Simulation summary

Be3 Pt1 [Pm3̄n, #223] | DFT-PBE | magnetization M 0.00 μB per atom
As1 Bi1 Te3 [C2/m, #12] | r2SCAN+D4 | magnetization M 0.00 μB per atom
τ-MnAl | DFT-PBE | formation energy per atom -0.24 eV per atom; vs observed: MnAl (phase not stated): formation enthalpy = -43.4 kJ/mol, or -0.225 eV/atom
Os1 Rh1 Sb5 Se1 [P1, #1] | mBJ | calculated difference between the lowest direct gap and the fundamental band gap in mBJ 0.14 eV
Co1 Mg1 Si1 [Pnma, #62] | the RPA on formation and cohesion (on PBEsol's orbitals) (remark: from ferromagnetic hcp Co) | formation energy E_f at the RPA level -0.33 eV per atom
RbPO3 [Cmc21] | DFT-HSE06 | magnetization M 0.00 μB per atom
Br1 La5 Pb3 [P6₃/mcm, #193] | DFT-PBE | largest atomic magnetic moment 0.23 μB | saturation magnetisation μ_0M_s 0.06 T | Fermi-level spin polarization magnitude 22 % | energy of the lowest non-ferromagnetic order relative to the ferromagnetic state 5 meV per magnetic atom
C1 K1 N1 [C2/m, #12] | DFT-r2SCAN | calculated lowest direct bandgap 5.51 eV
Mg2 O9 Sb1 Sc3 [P3c1, #158] | DFT-r2SCAN | density ρ 4.41 g cm⁻³ | E_hull (compound itself excluded from the hull) 32 meV atom⁻¹ | cohesive energy (E_coh) 5.99 eV per atom
B2 Ho1 Ru3 [P6/mmm, #191] | DFT-PBE (remark: 4f moments left out) | magnetization M 0.00 μB per atom
Ba2 Nb1 Ni1 O6 [R3̄m, #166] | PBE+U | volume per atom 14.3 Å³ per atom
Hg(SCN)Cl [Pnma] | r2SCAN+D4 | calculated energy gap 2.79 eV
Hg1 Pt4 Tm1 [F4̄3m, #216] | DFT-PBEsol (remark: 4f moments left out) | magnetization M 0.00 μB per atom
NaLi2AlF6 [P21], no spin | r2SCAN+rVV10 | volume per atom 9.6 Å³ per atom
Ca2 S5 Y2 [Cmc2₁, #36] | r2SCAN+rVV10 | volume per atom 23.7 Å³ per atom
Li2TiGe2O7 [C2/c] | DFT-r2SCAN | density ρ 4.16 g cm⁻³ | cohesive energy (E_coh) 5.26 eV per atom
As4 B4 Ni3 [P4̄3m, #215] | DFT-PBE | formation energy per atom 0.45 eV per atom
BaHgZn [P63/mmc], no spin | DFT-r2SCAN | calculated energy gap 0.00 eV
Br1 Cr1 I4 Rb2 [I4mm, #107] | r2SCAN+U | density ρ 3.88 g cm⁻³ | E_hull (compound itself excluded from the hull) 57 meV atom⁻¹
2H-LiTaS2 [P63/mmc] | DFT-r2SCAN | calculated energy gap 0.86 eV
Fe5 Na2 O8 [P2/m, #10] | DFT-r2SCAN (remark: the magnetic order is undecided) | largest atomic magnetic moment 3.83 μB | saturation magnetisation μ_0M_s 0.00 T | Fermi-level spin polarization magnitude 0.0 % | energy of the lowest non-ferromagnetic order relative to the ferromagnetic state -50.6 meV per magnetic atom
SrSe·2H₂O [P4mm, #99] | r2SCAN+rVV10 | formation energy per atom -1.39 eV per atom
half-Heusler TiNiGe [F4̄3m, #216] | DFT-HSE06 | calculated energy gap 0.85 eV
Cl2 Mn1 O2 Sr2 [I4/mmm, #139] | r2SCAN+rVV10 | largest atomic magnetic moment 3.95 μB | saturation magnetisation μ_0M_s 0.00 T | energy of the lowest non-ferromagnetic order relative to the ferromagnetic state -89 meV per magnetic atom
Hf1 Ir1 Ni4 [F4̄3m, #216] | DFT-r2SCAN | formation energy per atom -0.41 eV per atom
double perovskite Na₂LiAlH₆ | DFT-PBEsol | magnetization M 0.00 μB per atom
Au1 Li2 P1 [Cmcm, #63] | DFT-r2SCAN | volume per atom 16.7 Å³ per atom
N2 Ti1 V1 [F4̄3m, #216], no spin | DFT-r2SCAN | formation energy per atom -1.57 eV per atom
Be2 Ru3 Th1 [P6/mmm, #191] | DFT-PBEsol | formation energy per atom -0.24 eV per atom
Ba6 Mo2 O18 Tc3 [R3̄m, #166] | r2SCAN+U | volume per atom 13.6 Å³ per atom
Ba1 F4 Sn1 [P4/nmm, #129] | DFT-HSE06 | calculated lowest direct bandgap 4.53 eV
Cr2 Mo1 O8 V1 [C2, #5] | r2SCAN+U | volume per atom 10.3 Å³ per atom